DFT results

At the LAK level, LaYScAlO6 (space group I-4) (remark: doubtful: it includes the strain energy of another functional's geometry) shows a mixing energy relative to LaYAl$_2$O$_6$ and LaYSc$_2$O$_6$ in the I$\bar{4}$2m structure of -1.267 meV/atom.